Simulation summary

compound & system & functional & remark & result \\
\hline
IrCl(CO)$_3$(ads) → Ir(CO)$_3$(ads) + Cl(ads) on Ir(111) at a B precoverage of 21.3 nm⁻² & 1.03 nm² cell & harmonic transition-state theory on rev-vdW-DF2 & this method missed its lab check on clean surfaces' barriers; the surface itself rearranges; the layer rearranges into a higher form than its reference, and a lower one may exist; the search may have missed a lower arrangement of the layer; no saddle, as the path falls straight to the products; may be too fast, as any rise to the separated fragments isn't counted & log10 of the reactive sticking coefficient at 300 °C 0.0 \\
the reaction Mo(PhMe)2* → Mo(cyclo[C(CH2)CHCHCHCHCH])(PhMe)* + H* on Mo(110) precovered with 9.1 H per nm² & 1.75 nm² cell & harmonic transition-state theory on rev-vdW-DF2 & this method missed its lab check on clean surfaces' barriers; any barrier to entering the layer is left out; may be too fast, as any rise to the separated fragments isn't counted & log10 of the reactive uptake coefficient at 300 °C, excluding site blocking by the layer 0.0 \\
reaction Ru(cymene)(chd)* → Ru(cymene)* + chd* on Ru(10-15) precovered with 0.6 cymene per nm² & 1.69 nm² cell, chd: 1,3-cyclohexadiene, cymene: p-cymene & harmonic transition-state theory on RPBE//rev-vdW-DF2 & the barrier may be far too high, as the path may not begin at the reactant's lowest pose; the layer rearranges into a higher form than its reference, and a lower one may exist; close to its periodic image, so may depend on the cell's size; the search may have missed a lower arrangement of the layer; may be too fast, as any rise to the separated fragments isn't counted & log10 of the reactive uptake coefficient at 300 °C, excluding site blocking by the layer -6.9 \\
reaction Rh(cod)(Cp)* → Rh(Cp)* + cod* on Rh(211) precovered with 11.2 H per nm² & 1.78 nm² cell, cod: 1,5-cyclooctadiene & harmonic transition-state theory on r2SCAN+rVV10//rev-vdW-DF2 & the same calculation in rev-vdW-DF2 missed its lab check on clean surfaces' barriers; DFT didn't follow the whole path; the slab's lower magnetic state isn't used; may be too fast, as any rise to the separated fragments isn't counted & log10 of the reactive uptake coefficient at 300 °C, excluding site blocking by the layer 0.0 \\